* La3Ag4Ga2 [C2/m, #12]: r2SCAN meta-GGA shortest Ag–Ga distance 2.67 Å, shortest La–Ag distance 3.25 Å
* PdSn4Se3 [Pm, #6]: r2SCAN+rVV10 ε_2^inter(3 eV) 23, ε_2^inter(5 eV) 6.5
* La2CuTiSe5 [Cmc21]: r2SCAN shifted to the HSE06 gap calculated energy difference ΔE (absorption onset minus band gap) 0.21 eV, photon energy hν at the 10 per micron onset of direct absorption 1.97 eV, α at 589 nm (direct transitions only) 19 per μm, maximum theoretical PV efficiency for a 0.5-micrometer-thick absorber (direct absorption only) 27.2 %
* La(H2PO2)3 [P-1, #2]: r2SCAN + spin-orbit coupling spin splitting of the valence band 0.00 meV, spin-splitting coefficient α_VB 0.00 eV Å, conduction-band spin splitting 0.00 meV, linear spin-splitting coefficient of the conduction band 0.00 eV Å
* Mn2Si2O7 [Cmcm]: r2SCAN+U electron density-of-states effective mass 3.7 m_e, conduction-band effective DOS at room temperature 1.8e+20 cm^-3, energy difference from the first conduction band to the next with the same spin 0.15 eV, hole mass 7.6 m_e, hole DOS mass m_dh 10 m_e, 300 K effective density of valence-band states N_V 7.9e+20 cm^-3
* K2PbAs2O7 [R32, #155]: r2SCAN + spin-orbit coupling spin splitting of the valence band 0.00 meV, conduction-band spin splitting 22 meV, linear spin-splitting coefficient of the conduction band 0.36 eV Å
* LaNiRhSnP [P4/nmm]: r2SCAN meta-GGA plasma frequency 3.46 eV, v_F,rms 3.77 ×10⁵ m/s, ρ_0λ product 17.9 ×10⁻¹⁶ Ω m², minimum plasma frequency 3.43 eV, maximum plasma energy ħω_p 3.52 eV, product of bulk resistivity and mean free path (ρ_0λ) along the optimal axis 17.5 ×10⁻¹⁶ Ω m²
* TlNpSnBr6 [P-31c, #163]: r2SCAN+U EFG V_zz (Tl) 0.70 ×10²¹ V/m², EFG asymmetry (Tl) 0.00, EFG V_zz (Sn) 0.175 ×10²¹ V/m², EFG asymmetry (Sn) 0.00, EFG V_zz (Br) -12.1 ×10²¹ V/m², EFG asymmetry (Br) 0.63
* CuSO4 [P21/m]: r2SCAN+U+rVV10 absolute value of the nuclear quadrupole coupling constant of sulfur 6.02 MHz, highest zero-field quadrupole resonance frequency of the S nuclei 3.02 MHz
* C4H14F6N2O6P2U2 [P2_1/c, #14]: r2SCAN+rVV10 shifted to the HSE06 gap refractive index at 589 nm at 44° to the c axis 1.60, n (E ∥ b, λ = 589 nm) 1.64, index of refraction at 589 nm along a principal axis tilted 30° from a 1.64
* CeMnNi4 [F-43m]: r2SCAN meta-GGA second-order elastic constant C11 212 GPa, second-order elastic constant C12 114 GPa, second-order elastic constant C44 75.3 GPa
* Hf3Pd12Bi [P4/mmm, #123]: r2SCAN meta-GGA heat of formation -0.71 eV per atom
* Tb4RhCd [F-43m]: r2SCAN meta-GGA Tb 5d electron count per atom (filled states) 2.2, normalized first moment of the occupied Tb 5d projected density of states about E_F -1.51 eV, Rh 4d electron count per atom (filled states) 8.4, normalized first moment of the occupied Rh 4d projected density of states about E_F -2.75 eV, Cd 4d electron count per atom (filled states) 9.9, normalized first moment of the occupied Cd 4d projected density of states about E_F -8.83 eV
* Pd3InSb2 [P2_1/m, #11]: r2SCAN meta-GGA spectral width of the hyperbolic regime 0.00 eV, mean imaginary part of the interband dielectric function from 800 to 2500 nm 44
* BaPd2In [P6_3/mmc, #194]: r2SCAN meta-GGA σ_abs/V for a small spherical nanoparticle in water at λ = 400–700 nm 29 μm²/μm³, σ_abs/V for a small spherical nanoparticle in water at λ = 700–1350 nm 7.2 μm²/μm³
* C15H17ClCuN2O2 [P-1, #2]: r2SCAN+rVV10 shortest Cu–Cl distance 2.25 Å
* ε-Ti2N: r2SCAN meta-GGA real part of the dielectric function at 633 nm 5.7, imaginary part of the dielectric constant at a wavelength of 633 nm 19
* Y3Rh9Sn3As2 [P-62m, #189]: r2SCAN meta-GGA average Bader volume of Y 14.1 Å3, average Bader volume of Rh 18.7 Å3, average Bader volume of Sn 17.5 Å3, average Bader volume of As 15.2 Å3
* CsK2BO3 [Pmmn]: r2SCAN meta-GGA electron effective mass 0.48 m_e
* Ta5Mn4Ru [P4/mmm, #123]: r2SCAN meta-GGA mean imaginary part of the interband dielectric function from 800 to 2500 nm 18
* Ca2Pt2AlSn3 [Cm, #8]: r2SCAN meta-GGA Pt 5d electron count per atom (filled states) 9.1, normalized first moment of the occupied Pt 5d projected density of states about E_F -3.96 eV, Al 3p electron count per atom (filled states) 2.4, normalized first moment of the occupied Al 3p projected density of states about E_F -3.47 eV, Sn 5s electron count per atom (filled states) 1.5, normalized first moment of the occupied Sn 5s projected density of states about E_F -7.79 eV
* Sr2ZnSn3 [Pmm2, #25]: r2SCAN meta-GGA EFG V_zz (Zn) 3.64 ×10²¹ V/m², EFG asymmetry (Zn) 0.73, absolute value of the nuclear quadrupole coupling constant of zinc 10.7 MHz, highest zero-field quadrupole resonance frequency of the Zn nuclei 2.97 MHz
* cubic Laves phase LuFe2: r2SCAN meta-GGA volume dependence of the magnetic moment, ∂ln m/∂ln V 0.92, incompressibility K 103 GPa
* C6H2CdN2O4 [P2_1/c, #14]: r2SCAN+rVV10 calculated smallest direct band-gap energy E_g,dir 3.09 eV